[r2SCAN+rVV10 with HSE06 band edges] orthorhombic tantalum(V) nitride (110) covered by hexagonal trititanium aluminide (0001) (remark: this method failed a lab check: a barrier's change between two metals on one substrate): Schottky barrier height for electrons = 0.30 eV, Schottky barrier height for holes = 1.93 eV
[r2SCAN+rVV10] Ir(001) on O-ended PtCoO2(0001) (delafossite structure): interface separation energy = 2.85 J m-2, W_ad (capped at 2γ_metal) = 2.85 J m-2, wetting angle = 101 deg, interface distance d_int = 1.97 Å
[r2SCAN+rVV10 with HSE06 band edges] rhombohedral indium monoselenide (0001)/hexagonal indium nitride (0001)A heterostructure: valence band offset E_v(InSe) − E_v(InN) = 1.00 eV, conduction band offset E_c(InSe) − E_c(InN) = 1.44 eV
[r2SCAN+rVV10] hexagonal Zr5Si3 (10-11)/orthorhombic titanium monosilicide (001): work of separation per unit area = 2.79 J m-2, shortest nearest-neighbour distance across the interface = 2.48 Å, work function of Zr5Si3 minus that of TiSi = -0.64 eV
[r2SCAN+rVV10] cubic magnesium oxide (100)/cubic FeCo (110) (remark: this method missed its lab check): out-of-plane electronic dielectric constant of the film = 3.02
[r2SCAN] Cl interstitial at the C49-TiSi2(021)/Si(110) interface, 1.19 × 10¹⁴ atoms per square centimeter (remark: another sort of site lies lower; an idealized interface; this method failed its lab check): change in electron barrier height upon doping = -0.12 eV
[r2SCAN+rVV10 with HSE06 band edges] R-3m Sb(0001) on F-43m InAs(111)A (remark: this method failed a lab check: a barrier's change between two metals on one substrate): Schottky barrier height for electrons = 0.07 eV, Schottky barrier height for holes = 0.22 eV
[r2SCAN+rVV10] scandium trialuminide (111) on a dimolybdenum boride (101) substrate: interface distance d_int = 1.79 Å
[r2SCAN+rVV10] cubic V3Sb (111)/cubic hafnium oxide (111) (remark: this method failed a lab check: work of separation): work of separation per unit area = 1.93 J m-2
[r2SCAN+rVV10 with HSE06 band edges] monolayer tungsten diselenide in contact with tantalum disulfide (remark: this method failed a lab check: a barrier's change between two contacts, against spectra): Schottky barrier height for electrons = 1.908 eV, Schottky barrier height for holes = -0.159 eV
[r2SCAN+rVV10] tetragonal zinc silicon arsenide (100)/cubic copper(I) chloride (100), fit 2: work of separation per unit interface area = 1.01 J m-2, smallest atom-to-atom distance between the two slabs = 2.24 Å, interfacial dipole = -0.32 eV
[r2SCAN] amorphous Be0.5Zr0.5O1.09N0.27 on monolayer WS2 (remark: a learned potential made the glass; this method failed its lab check): dielectric layer mass density = 4.488 g cm⁻³, relative permittivity of the insulating film at optical frequencies = 4.505
[r2SCAN] a-HfO2 with a Ni3Lu overlayer (remark: a learned potential made the glass; this method failed a lab check: effective work function on HfO₂): WF_eff = 3.759 eV
[r2SCAN+rVV10 with HSE06 band edges] cubic copper(I) iodide (110)/orthorhombic Sr3GeO (100) heterostructure: valence band offset E_v(CuI) − E_v(Sr3GeO) = -2.09 eV, conduction band offset E_c(CuI) − E_c(Sr3GeO) = -0.19 eV
[r2SCAN+rVV10] CuAu (101) on a lithium tantalate (10−10) substrate (remark: this method failed a lab check: a work of adhesion's change between two substrates): interface separation energy = 0.73 J m-2, W_ad (capped at 2γ_metal) = 0.73 J m-2, wetting angle = 119 deg
[r2SCAN+rVV10] orthorhombic bismuth metasilicate (100)/trigonal silicon nitride (10-10): work of separation per unit area = 3.68 J m-2, shortest nearest-neighbour distance across the interface = 1.62 Å, interfacial dipole = -1.45 eV
[r2SCAN+rVV10 with HSE06 band edges] rhombohedral NaInSe2 (01-12)/monoclinic Bi2Se3O10 (100) heterostructure: valence band offset E_v(NaInSe2) − E_v(Bi2Se3O10) = 2.12 eV
[r2SCAN+rVV10 with HSE06 band edges] BiClTe/hafnium nitride chloride bilayer (remark: this method failed a lab check: barrier for holes): valence band offset E_v(HfNCl) − E_v(BiClTe) = -1.528 eV
[r2SCAN+rVV10 with HSE06 band edges] Fd-3m Ge(100) on C2/m Al2O3(100): valence band offset E_v(Ge) − E_v(Al2O3) = 3.10 eV, conduction band offset E_c(Ge) − E_c(Al2O3) = -2.86 eV [measured: the interface of Ge with Al2O3: conduction band offset 2.1 eV (Al2O3's edge is the higher, film, oxide grown by ALD, internal photoemission)]
[r2SCAN] C49-TiSi2(010) contact on Si0.5Ge0.5(001) with Ga at the Ge or Si site of the interface, 1.62 × 10¹⁴ atoms per square centimeter (remark: a nearly equal site gives another shift; the Fermi level reaches a band edge; an idealized interface; this method failed its lab check): electron barrier height = 0.59 eV, Schottky barrier height to p-type material, φ_Bp = 0.00 eV
[r2SCAN with HSE06 band edges] a-ZrO2 with a crystalline CrMo overlayer, with 2 O/nm² at the interface (remark: a learned potential made the glass; doubtful): Schottky barrier height for holes = 3.836 eV
[r2SCAN+rVV10] hexagonal titanium (10-10)/monoclinic zirconia (110) (remark: this method failed a lab check: work of separation): work of separation per unit area = 2.77 J m-2
[HSE06] substitutional S at the SiO2/Si(001) interface, Si site, dimer model, 1.69 × 10¹⁴ atoms per square centimeter (remark: another sort of site lies lower; energies inside the oxide are probably several eV too high; a lone dopant may differ; an idealized interface; this method failed its lab check): relative energy when substituting for Si in the bulk-like region of Si (main interface site = 0) = 1.13 eV, energy at the substitutional site in the second Si atomic layer relative to the main interface site = 0.00 eV, ΔE(X_O, interface) vs. main interface site = -1.66 eV, E(Si site, bulk SiO2) − E(main interface site) = 8.23 eV
[r2SCAN+rVV10 with HSE06 band edges] scandium trialuminide (111) on a β-silicon nitride-structured silicon nitride (10−10) substrate: Schottky barrier height for electrons = 3.13 eV
[r2SCAN+rVV10] tetragonal CoGa3 (001)/orthorhombic tetraindium tritelluride (010): shortest nearest-neighbour distance across the interface = 2.56 Å, interfacial dipole = 0.35 eV
[r2SCAN+rVV10] iridium (001) on a β-gallia-structured gallium oxide (100) substrate (remark: this method failed a lab check: a work of adhesion's change between two substrates): interface separation energy = 1.16 J m-2, W_ad (capped at 2γ_metal) = 1.16 J m-2, wetting angle = 132 deg
[r2SCAN+rVV10] chromium (110) on a β-gallia-structured gallium oxide (100) substrate (remark: this method failed a lab check: a work of adhesion's change between two substrates): interface separation energy = 1.34 J m-2, W_ad (capped at 2γ_metal) = 1.34 J m-2, wetting angle = 125 deg
[HSE06] tetragonal copper gallium telluride (110)/tetragonal cadmium tin arsenide (110) heterostructure (remark: not checked against measurements): valence band offset E_v(CuGaTe2) − E_v(CdSnAs2) = 0.21 eV, conduction band offset E_c(CuGaTe2) − E_c(CdSnAs2) = 1.23 eV
[r2SCAN+rVV10] cubic sodium telluride (111)/rhombohedral gallium oxide (0001): work of separation per unit area = 1.57 J m-2, shortest nearest-neighbour distance across the interface = 2.32 Å, interfacial dipole = -2.64 eV
[r2SCAN+rVV10 with dielectric-dependent hybrid r2SCAN band edges] tetragonal magnesium germanium arsenide (110)/tetragonal zinc germanium arsenide (110) heterostructure (remark: not checked against measurements): valence band offset E_v(MgGeAs2) − E_v(ZnGeAs2) = -0.43 eV, conduction band offset E_c(MgGeAs2) − E_c(ZnGeAs2) = 0.28 eV
[HSE06] tetragonal zinc tin arsenide (110)/tetragonal cadmium germanium arsenide (110) heterostructure (remark: not checked against measurements): valence band offset E_v(ZnSnAs2) − E_v(CdGeAs2) = 0.05 eV, conduction band offset E_c(ZnSnAs2) − E_c(CdGeAs2) = 0.25 eV
[r2SCAN+rVV10 with HSE06 band edges] platinum disulfide/MoSTe bilayer (remark: this method failed a lab check: barrier for holes): valence band offset E_v(MoSTe) − E_v(PtS2) = 1.988 eV